HSEsol run on orthorhombic Ga3NPAs (Imm2, #44), (010) face, slab thickness = 5.5 Å finished: calculated smallest direct gap = 0.639 eV
HISS run on orthorhombic Ca2ZrO4 (Pbam, #55) finished: calculated smallest direct gap = 6.347 eV
LAK run on monoclinic LaSbP2 (Cm, #8), (010) face, slab thickness = 11.9 Å (remark: doubtful: the cells may differ in a second way, such as a distortion that only some of them made, so their differences needn't come from the stated change) finished: calculated smallest direct gap = 0.395 eV
HISS run on orthorhombic MgCd2S2Se (Imm2, #44), (100) face, slab thickness = 10.4 Å finished: calculated smallest direct gap = 3.282 eV
sX-LDA run on trigonal RbGeSbBr6 (P312, #149) finished: calculated smallest direct gap = 3.095 eV
HISS+SOC run on rhombohedral Ba4SiGe (R-3m, #166) finished: calculated smallest direct gap = 0.436 eV
vdW-DF3-opt1 run on monoclinic Hf4TiSSe9 (Cm, #8) (remark: doubtful: the gap is so narrow that the bands may be crossed or inverted) finished: calculated smallest direct gap = 0.108 eV
DFT (LDA) run on tetragonal LiMgBN2 (I-4m2, #119), (100) face, slab thickness = 7.6 Å finished: calculated smallest direct gap = 2.502 eV
sX-LDA run on Ga3AlBAs5 (Cm) finished: calculated smallest direct gap = 1.326 eV
hybrid DFT (HSE06) run on SrAuP (P63/mmc), (11-20) surface, 6.5 Å film finished: calculated smallest direct gap = 0.588 eV
SG4 run on trigonal RbKAg2Te2 (P-3m1, #164), (11-20) face, slab thickness = 9.5 Å finished: calculated smallest direct gap = 1.573 eV
DFT (r2SCAN) run on monoclinic LaBrI2 (P21/m, #11), (110) face, slab thickness = 11.6 Å finished: calculated smallest direct gap = 2.571 eV
HSEsol run on triclinic Mo2RuTe4 (P-1, #2) finished: calculated smallest direct gap = 0.517 eV, hole mass (harmonic mean over directions) = 0.344 m_e
hybrid DFT (HSE06) run on SrTeO4 (strontium tellurate), slab cut parallel to the (100) plane, ca. 8 Å thick, outermost oxygen exchanged for sulfur finished: calculated smallest direct gap = 0.263 eV
hybrid DFT (HSE06) run on InGa4Sb5 (Imm2) finished: calculated smallest direct gap = 0.550 eV
WC run on tetragonal LiYS2 (I41/amd, #141), (101) face, slab thickness = 9.7 Å finished: calculated smallest direct gap = 2.382 eV
SCAN run on hexagonal LiIO3 (lithium iodate) (P63, #173), (10-10) face, slab thickness = 14.0 Å finished: calculated smallest direct gap = 3.997 eV
r2SCAN+D3(BJ) run on orthorhombic ScSeCl (Pmmn, #59) finished: calculated smallest direct gap = 1.753 eV
r2SCAN+D3(BJ)-ATM run on trigonal Sr3SSe2 (P-3m1, #164), (11-20) face, slab thickness = 4.3 Å finished: calculated smallest direct gap = 2.973 eV
hybrid DFT (HSE06) run on Na3Ba3PBi2 (P-62m), (10-10) surface, 21.7 Å film finished: calculated smallest direct gap = 0.714 eV
DFT (LDA) run on monoclinic La2YCu3O6 (C2/m, #12), (110) face, slab thickness = 7.2 Å finished: calculated smallest direct gap = 2.409 eV
HSE12 run on tetragonal HgTlCl (P4/nmm, #129), (100) face, slab thickness = 6.5 Å finished: calculated smallest direct gap = 3.097 eV
HSE12s run on tetragonal TlCuSe (P4/nmm, #129) finished: calculated smallest direct gap = 1.409 eV
hybrid DFT (HSE06) run on rhombohedral AgAsO3 (R-3, #148), (11-20) face, slab thickness = 9.8 Å finished: calculated smallest direct gap = 2.596 eV